DFT results

Al2V4O9 (space group P-3c1)
functional: r2SCAN with independent particles and HSE06's gap, where absorption reaches 1 per μm
remark: by direct transitions alone, 0.05 eV above the indirect gap
photon energy at which absorption reaches 1 per μm: 2.23 eV

SrScSi4N7 (space group P63mc), gap: HSE06, wavelength: 589, thickness: 500
functional: r2SCAN with independent particles and HSE06's gap, where absorption reaches 1 per μm
remark: by direct transitions alone, 0.24 eV above the indirect gap
photon energy at which absorption reaches 1 per μm: 4.58 eV

calcite-type indium borate
functional: r2SCAN+rVV10 with independent particles and HSE06's gap, where absorption reaches 1 per μm
remark: by direct transitions alone, 0.52 eV above the indirect gap
photon energy at which absorption reaches 1 per μm: 5.31 eV

NiV2O4(SeO3)2 (space group P-1), gap: own, wavelength: 496, thickness: 200
functional: r2SCAN+U with independent particles and r2SCAN+U's gap, where absorption reaches 1 per μm
remark: by direct transitions alone, 0.19 eV above the indirect gap
photon energy at which absorption reaches 1 per μm: 2.49 eV

rutile germania (space group P42/mnm), gap: HSE06, wavelength: 589, thickness: 500
functional: r2SCAN with independent particles and HSE06's gap, where absorption reaches 1 per μm
remark: 0.83 eV above the gap
photon energy at which absorption reaches 1 per μm: 4.65 eV

YInO3 (space group P63cm)
functional: r2SCAN+rVV10 with independent particles and HSE06's gap, where absorption reaches 1 per μm
remark: by direct transitions alone, 0.35 eV above the indirect gap
photon energy at which absorption reaches 1 per μm: 3.95 eV

CdTi2O5 (space group Cmcm), gap: HSE06, wavelength: 589, thickness: 500
functional: r2SCAN with independent particles and HSE06's gap, where absorption reaches 1 per μm
photon energy at which absorption reaches 1 per μm: 4.88 eV

copper aluminum ditelluride (space group I-42d), gap: HSE06, wavelength: 1550, thickness: 500
functional: r2SCAN with independent particles and HSE06's gap, where absorption reaches 1 per μm
photon energy at which absorption reaches 1 per μm: 2.46 eV

Ag2CdSiTe3S (space group P1)
functional: r2SCAN with independent particles and HSE06's gap, where absorption reaches 1 per μm
photon energy at which absorption reaches 1 per μm: 1.96 eV

Sr2Cu2ZrSe5 (space group C2/m), gap: HSE06, wavelength: 589, thickness: 500
functional: r2SCAN with independent particles and HSE06's gap, where absorption reaches 1 per μm
remark: by direct transitions alone, 0.24 eV above the indirect gap
photon energy at which absorption reaches 1 per μm: 0.90 eV

LaOSe (space group Cmce)
functional: r2SCAN with independent particles and HSE06's gap, where absorption reaches 1 per μm
remark: by direct transitions alone, 0.98 eV above the indirect gap
photon energy at which absorption reaches 1 per μm: 2.38 eV

ZnTiN2 (space group Pna21)
functional: r2SCAN with independent particles and HSE06's gap, where absorption reaches 1 per μm
remark: by direct transitions alone, 0.45 eV above the indirect gap
photon energy at which absorption reaches 1 per μm: 4.04 eV